According to r2SCAN+rVV10, hexagonal BaLaSe2 [P63/mmc, no. 194] has a La quadrupolar coupling magnitude of 6.47 MHz, a highest NQR transition frequency for La of 1.39 MHz, a principal component of the electric field gradient at the selenium site of -0.43 ×10²¹ V/m² and a selenium electric field gradient (EFG) asymmetry parameter of 0.00. According to DFT (r2SCAN), monoclinic RhPtZn [Pm, no. 6] has a volume-normalised absorption cross-section of a small spherical particle in water over 400–700 nm of 16 μm²/μm³ and a volume-normalised absorption cross-section of a small spherical particle in water over 700–1350 nm of 3.2 μm²/μm³. According to DFT (r2SCAN), alpha-Mg4B2S6O25 has a mean Mg Bader volume of 4.7 Å^3, a mean B Bader volume of 1.1 Å^3, a mean S Bader volume of 3.3 Å^3 and a mean O Bader volume of 15.1 Å^3. At the DFT (r2SCAN) level, monoclinic ZrTi3Nb [C2/m, no. 12] shows a principal component of the electric field gradient at the zirconium site of -3.31 ×10²¹ V/m², a zirconium electric field gradient (EFG) asymmetry parameter of 0.27, a Zr quadrupolar coupling magnitude of 14.1 MHz, a highest NQR transition frequency for Zr of 4.16 MHz, a principal component of the electric field gradient at the niobium site of 6.61 ×10²¹ V/m² and a niobium electric field gradient (EFG) asymmetry parameter of 0.06. According to DFT (r2SCAN), tetragonal Hf5Mn4Rh [P4/mmm, no. 123] has a relative change in magnetic moment per unit volumetric strain, (dM/M)/(dV/V) of 1.61 and a bulk modulus of 128 GPa. According to DFT (r2SCAN), CaIr2In9 [P6/mmm] has a volume-normalised absorption cross-section of a small spherical particle in water over 400–700 nm of 11 μm²/μm³ and a volume-normalised absorption cross-section of a small spherical particle in water over 700–1350 nm of 2.8 μm²/μm³. According to DFT (r2SCAN), tetragonal ZrPt5P [P4/mmm, no. 123] has a mean Zr Bader volume of 11.4 Å^3, a mean Pt Bader volume of 17.7 Å^3 and a mean P Bader volume of 11.3 Å^3. At the DFT (r2SCAN) level, tetragonal Ti2Rh3 [I4/mmm, no. 139] shows a modulus of rigidity of 49.8 GPa, a modulus of elasticity of 138 GPa, a Poisson coefficient of 0.39, a crystallographic density Dx of 9.16 g/cm³, a bulk modulus of 204 GPa and a universal anisotropy index A^U of 2.0. At the r2SCAN shifted to the HSE06 gap level, orthorhombic RaTa2O6 [Pbam, no. 55] shows a na(589 nm) of 2.09, a refractive index at 589 nm for light polarized along b of 2.07 and a refractive index for 589 nm light polarised parallel to the c-axis of 2.20. According to DFT (r2SCAN), cubic Sc4PtAl [F-43m, no. 216] has a saturation magnetization of 0.090 T and a P(EF) of 15 %. At the r2SCAN+rVV10 level, AgAu2PS4 [I222] shows a calculated min. direct gap (incl. SOC) of 1.42 eV. At the DFT (r2SCAN) level, monoclinic Na4MgGe2S6 [C2, no. 5] shows an energy separation between the two highest valence bands of 0.39 eV. According to r2SCAN+rVV10, La2MgN [Imma] has a Fermi-level DOS projected onto La 5d orbitals (per eV per La atom) of 1.15, a Fermi-level DOS projected onto La 4f orbitals (per eV per La atom) of 0.085 and a Fermi-level DOS projected onto N 2p orbitals (per eV per N atom) of 0.081. At the r2SCAN+U+rVV10 level, monoclinic RbCuCoBr5 [C2/c, no. 15] shows a Cu quadrupolar coupling magnitude of 57.9 MHz, a highest NQR transition frequency for Cu of 29.0 MHz, a principal component of the electric field gradient at the cobalt site of -2.01 ×10²¹ V/m², a cobalt electric field gradient (EFG) asymmetry parameter of 0.56, a Co quadrupolar coupling magnitude of 20.4 MHz and a highest NQR transition frequency for Co of 4.23 MHz. According to r2SCAN+rVV10, orthorhombic TlAgCu2Br4 [I222, no. 23] has a mean Tl Bader volume of 29.9 Å^3, a mean Ag Bader volume of 22.1 Å^3, a mean Cu Bader volume of 17.2 Å^3 and a mean Br Bader volume of 32.1 Å^3. At the DFT (r2SCAN) level, Mg2Ir12P7 [P-6] shows a mean Bader charge on magnesium atoms of 1.69 e, a mean Bader charge on iridium atoms of -0.34 e and a mean Bader charge on phosphorus atoms of 0.11 e. According to r2SCAN+U, MnWO4 [C2/c] has a principal component of the electric field gradient at the manganese site of 10.8 ×10²¹ V/m², a manganese electric field gradient (EFG) asymmetry parameter of 0.63, a Mn quadrupolar coupling magnitude of 86.1 MHz, a highest NQR transition frequency for Mn of 24.2 MHz, a principal component of the electric field gradient at the tungsten site of 21.6 ×10²¹ V/m² and a tungsten electric field gradient (EFG) asymmetry parameter of 0.85. According to DFT (r2SCAN), orthorhombic YRuGa2 [Pnma, no. 62] has a 4p orbital population per Ga atom (occupied states) of 2.1 and an occupied Ga 4p band centre relative to EF of -3.22 eV. At the r2SCAN+U+rVV10 level, rhombohedral Na2Mn3I2Cl6 [R-3m, no. 166] shows a magnetization M of 0.0 μ_B/atom. At the DFT (r2SCAN) level, cubic EuV2Al20 [Fd-3m, no. 227] shows a compression modulus of 98 GPa. At the hybrid DFT (HSE06) level, monoclinic AgAlP2O7 [P21/c, no. 14] shows a calculated direct band gap of 5.32 eV and a calculated Eg (with SOC) of 5.24 eV. According to DFT (r2SCAN), trigonal HfZr3Sn2N2 [P3m1, no. 156] has a reflectivity at 450 nm of 57 %, a reflectivity at 550 nm of 54 %, a reflectivity at 633 nm of 50 % and a reflectivity at 650 nm of 50 %. At the DFT (r2SCAN) level, tetragonal CeMg [P4/mmm, no. 123] shows a mean Ce Bader volume of 32.1 Å^3 and a mean Mg Bader volume of 27.9 Å^3. According to DFT (r2SCAN), CsNa2AuO2 [Pnnm] has a m*h,b of 7.2 m_0, a hole effective mass along the a axis of 8.1 m_0 and a hole effective mass along c of 12 m_0. According to DFT (r2SCAN), monoclinic Sc3Ag4Al2 [C2/m, no. 12] has an unscreened plasma energy of the conduction electrons of 3.98 eV, a minimum Drude plasma frequency over polarization directions of 3.26 eV, a lowest bulk plasmon energy of 11.94 eV, a quasi-static Q_LSPR (−ε1/ε2) at 633 nm of 0.49, a total solar absorptance of an opaque surface of 39 % and a visible transmittance T_vis at a film thickness of 10 nm of 37 %. At the DFT (r2SCAN) level, monoclinic Li4Ba3Si2N6 [C2/m, no. 12] shows an electron effective mass for density of states calculations of 2.1 m_0, a CB effective density of states at 300 K of 7.7e+19 per cm³, a gap to the next-higher conduction band of 0.71 eV, an effective mass of holes of 1.4 m_0, a hole DOS effective mass of 2.7 m_0 and a Nv at 300 K of 1.1e+20 per cm³. At the DFT (r2SCAN) level, orthorhombic YMgPt [Pnma, no. 62] shows a second-order elastic constant C11 of 137 GPa, a second-order elastic constant C12 of 79.9 GPa, a second-order elastic constant C13 of 55.7 GPa, a second-order elastic constant C22 of 117 GPa, a second-order elastic constant C23 of 80.2 GPa and a second-order elastic constant C33 of 131 GPa. According to DFT (r2SCAN), Bi4Au3O12 [Im-3] has a DOS at EF of 0.15 per eV per atom. According to DFT (r2SCAN), orthorhombic Ti2Nb3Zn3 [Pmmm, no. 47] has a second-order elastic constant C44 of 88.6 GPa, a second-order elastic constant C55 of 94.3 GPa and a second-order elastic constant C66 of 79.7 GPa. According to DFT (r2SCAN), hexagonal Ca3RhAl3Si2 [P-62m, no. 189] has an ε2 at 0.5 eV excluding the intraband (Drude) term of 15, an ε2 at 0.75 eV excluding the intraband (Drude) term of 6.6, an ε2 at 1 eV excluding the intraband (Drude) term of 16, an ε2 at 1.25 eV excluding the intraband (Drude) term of 23, an ε2 at 1.5 eV excluding the intraband (Drude) term of 25 and an ε2 at 2 eV excluding the intraband (Drude) term of 19. At the r2SCAN+rVV10 level, CaSn2S4 [Ama2] shows a mean Ca Bader volume of 14.0 Å^3, a mean Sn Bader volume of 20.0 Å^3 and a mean S Bader volume of 29.1 Å^3. According to r2SCAN + SOC, triclinic KInAs2O7 [P-1, no. 2] has a valence-band spin splitting of 0.00 meV, a coefficient α of the SOC-induced valence-band spin splitting of 0.00 eV Å, a conduction-band spin splitting of 0.00 meV and a CB spin-splitting coefficient α of 0.00 eV Å.